First-principles data

| crystal | case | method | remark | saddle-point energy relative to the isolated reactants [eV] | largest local barrier along the path, from an on-path minimum [eV] |
|---|---|---|---|---|---|
| amorphous SiO2 with 4.1 OH per nm² | reaction O-H* + Ti(NMe2)4 → O-Ti(NMe2)3* + HNMe2 (Ti(NMe2)4 = tetrakis(dimethylamido)titanium), 1.45 nm² cell | r2SCAN+rVV10 | this method missed its lab check on barriers; a higher saddle may lie on the way; an unconfirmed saddle; one patch of a glass that a learned potential made; the saddle may be that of another motion; the slab has a lower form | -1.36 | 0.00 |